Computed values

Task: estimate the transition-state theory on ωB97M-V//r²SCAN+rVV10 result for the reaction SiH3Cl → SiH3* + Cl* on amorphous HfO2 with 6.7 OH per 100 Å² of surface (1.19 nm² cell, gas at 10 Pa) (remark: r2SCAN+rVV10 missed its lab check on sticking probabilities; a lower path may exist; an adduct forms first, over the path's highest saddle; one patch of a glass that a learned potential made; other bonds change too).
Answer: common logarithm of the rate coefficient for the reverse process (per second) at 250 °C 3.1